HSE06 gives Ba2Sc2O5 (C2/m, No. 12) (in the Sr2Sc2O5 lattice) a theoretical Eg^dir of 5.058 eV.
HLE17 gives Sr2AlNbO6 (P4/mmm, No. 123) (+1% uniaxial deformation along [001]) a theoretical Eg^dir of 1.400 eV.